At the DFT-PBEsol level, Cu2TiSeTe2 (Cmc21) shows a formation enthalpy of -0.39 eV per atom.
At the DFT-PBEsol level, a Lu atom occupying an Y lattice site (LuY) in tetragonal Pt<sub>9</sub>Y<sub>2</sub>Sb (P4/mmm, tetragonal) (1 in 4) shows a density of electronic states g(E) within roughly 0.4 eV on either side of the Fermi level of 0.499 states/eV per atom.
At the DFT (LDA) level, monoclinic Sn<sub>5</sub>Se<sub>5</sub>S (1 0 0) (C2/m, monoclinic) (6.1 Å film) (remark: doubtful: it includes the strain energy of another functional's geometry) shows a surface energy per unit area of 0.78 J/m^2.
At the optPBE-vdW level, a Zn atom occupying a Mg lattice site (ZnMg) in trigonal Ni<sub>2</sub>LaMgP<sub>2</sub> (P-3m1, trigonal) (1 in 4) shows a density of electronic states g(E) within roughly 0.4 eV on either side of the Fermi level of 0.468 states/eV per atom.
According to DFT-r2SCAN, monoclinic FeZr<sub>2</sub>Si<sub>2</sub> (C2/m, monoclinic) has a smallest interatomic separation of 2.243 Å.
At the GW (G₀W₀@r²SCAN) level, a S atom occupying an O lattice site (SO) (site 3 of 3) in monoclinic Pb<sub>2</sub>NaO<sub>6</sub>I (P2<sub>1</sub>/c, monoclinic) (1 in 24) shows a computed max. energy gap near E<sub>F</sub> of 4.303 eV and a computed electronic gap between occupied and empty levels of 4.303 eV.
According to DFT-HSE06, an Au atom occupying a Hg lattice site (AuHg) (site 1 of 4) in monoclinic Zn<sub>3</sub>Hg<sub>4</sub>CdTe<sub>8</sub> (Cm, monoclinic) (1 in 12) (remark: doubtful: it includes the strain energy of another functional's geometry) has a substitutional energy of 0.81 eV.
According to r²SCAN+rVV10, Cd substituting for Na (5-fold site) in Na2MnP2O7 (P-1) (1 in 8) has a net magnetic moment of the simulation cell (spin only) of 21 μB and a maximum atom-resolved spin moment of 4.434 μB.
According to DFT-r2SCAN, a neutral missing U atom (VU) in α-uranyl oxide (P-3m1, trigonal) (36-atom cell, O-rich) (remark: doubtful: it includes the strain energy of another functional's geometry) has an E<sub>f</sub> of 8.31 eV.
At the DFT-r2SCAN level, rhombohedral InScTe<sub>2</sub> (R3m, rhombohedral) shows a lattice constant a of 4.196 Å and a c lattice constant of 24.50 Å.
At the vdW-DF2 level, a Cu atom occupying a Cr lattice site (CuCr) in tetragonal CrMoNb<sub>6</sub> (I4/mmm, tetragonal) (1 in 4) (remark: doubtful: it includes the strain energy of another functional's geometry) shows a substitutional energy of 0.14 eV.
At the DFT-HSE06 level, a (0001)-oriented film of titanium digermanide (TiGe<sub>2</sub>) (about 11 Å thick, with V for the outermost Ti) shows a density of electronic states g(E) within roughly 0.2 eV on either side of the Fermi level of 0.412 states/eV per atom, a spin polarization near the Fermi level of 0.07 % and a maximum atom-resolved spin moment of 2.251 μB.